DFT results

K2Al2SeSTe2 in C2, no. 5; r2SCAN+D3(BJ) (remark: doubtful: it includes the strain energy of another functional's geometry); energy of mixing from KAlSTe and KAlSeTe in the I212121 structure -1.178 meV/atom